Computed values

Task: estimate the r2SCAN meta-GGA result for Be2Zn5S7 (R3m).
Answer: me* 0.27 m0

Task: estimate the r2SCAN meta-GGA result for the sodium sulfide NaS (Cmce) (+2.25% [100]/[010] shear strain) (remark: doubtful: it relaxed to a cell whose proportions differ from the given one's by over 8%).
Answer: me* 0.64 m0

Task: estimate the r2SCAN meta-GGA result for the silver gallium sulfide AgGaS2 (I-42d) (in the AgGaSe2 lattice).
Answer: me* 0.16 m0

Task: estimate the r2SCAN+D3(BJ) result for C4H9NSe3 (P2_12_12_1).
Answer: me* 1.66 m0

Task: estimate the HSE06 hybrid DFT result for Ba2Si3O8 (P2_1) (+1.5% biaxial (001) strain at constant perpendicular cell length).
Answer: me* 0.46 m0

Q: What does DFT-LDA give for CsGeO6Br (P312)?
A: The me* is 0.67 m0.

Task: estimate the DFT (PBEsol) result for P3Cl14Br (I4/m).
Answer: me* 0.55 m0

Task: estimate the HSE06 hybrid DFT result for Al4P3As (R3m) (in the Ga4P3As lattice).
Answer: me* 0.31 m0